Formula, Space group, System, Theory, Remark, Result
LuYO₃, P6₃/mmc, uniaxial strain ∥ [0001]: -3.6%, GGA-PBE, -, calculated smallest direct gap 3.048 eV
CuMnO3, R-3, -, r²SCAN, -, magnetic moment 0.4 μB/atom
FeCu₆GeS₈, F-43m, 20 GPa, SCAN, doubtful, largest spin moment on one atom 2.398 μB
AgBiCl4, -, "sheet, +4% uniaxial strain along a shortest lattice vector, other dimensions held", LDA, -, electron effective mass 0.53 m_e